| Crystal | Symmetry | Case | Theory | Remark | E_form [eV] |
|---|---|---|---|---|---|
| TaW2Mo | Imm2 | neutral Mo vacancy, 36-atom cell, from the pure elements | BEEF-vdW | doubtful: it includes the strain energy of another functional's geometry | 4.17 |